## Pt$_{2}$CuAl in Pmmm
GAM results
density of electronic states g(E) within roughly 0.2 eV on either side of the Fermi level: 0.239 states/eV per atom
relative total energy (I4/mmm phase taken as zero): 22.72 meV atom⁻¹

## MgFe2O3 in Immm
PBEsol+SOC results
density of electronic states g(E) within roughly 0.4 eV on either side of the Fermi level: 0.457 states/eV per atom
largest local spin magnetic moment μ$_{spin}$: 3.571 Bohr magnetons
largest magnitude of the atomic orbital moment μ$_{L}$: 0.066 Bohr magnetons

## Si$_{2}$Ge$_{3}$C in Imm2, under +2.25% shear between [010] and [100]
HSE06 results
remark: doubtful
calculated E$_{gap}$: 0.25 eV

## ZrAg$_{4}$ in I4/m
HSE06 results
calculated E$_{gap}$: 0.00 eV